## Ti at the Σ11 (332)[1-10] symmetric tilt grain boundary of fcc Al, one solute atom per 1.12 nm²
r²SCAN results
remark: not checked against measurements; may depend on the cell's size
surface segregation energy from a substitutional site in bulk Al, solute at its most stable site on either fracture surface (negative if bound): 0.03 eV